* Pr₂TcO₅ (No. 87): r2SCAN meta-GGA shear modulus 68 GPa, Young's modulus 178 GPa
* KTlGa₂S₄ (No. 15): the study of doping limits (r²SCAN, against HSE06's band edges) n-type doping limit below the conduction-band bottom 1.00 eV